Simulation summary

| Compound | Theory | Distance from the central Cd to the ligand O atom [Å] | Intrinsic atomic orbital partial charge on the central cadmium [e] | QTAIM charge on the central Cd [e] |
|---|---|---|---|---|
| gaseous Cd(OH)2 | PBE0-D3(BJ) | 1.958 | 1.38 | 1.17 |
| gaseous Cd(OH) | PBE0-D3(BJ) | 2.042 | 0.73 | 0.58 |
| gaseous Cd(OiPr)2 | PBE0-D3(BJ) | 1.969 | 1.35 | 1.16 |